{"formula": "BaPtGa2", "sg": "Cmcm, #63", "case": "(100) face, terminated by BaPtGa2 over BaPtGa2", "xc": "DFT-r2SCAN", "outer atoms move out from slab middle (Ba) [Å]": -0.06, "outer atoms move out from slab middle (Pt) [Å]": -0.17, "outer atoms move out from slab middle (Ga) [Å]": 0.04}
{"formula": "Ag2MgGeS4", "sg": "Pmn21, #31", "case": "(010) face, terminated by Ag2S2 over GeS", "xc": "DFT-r2SCAN", "outer atoms move out from slab middle (Ag) [Å]": -0.51, "outer atoms move out from slab middle (S) [Å]": 0.12}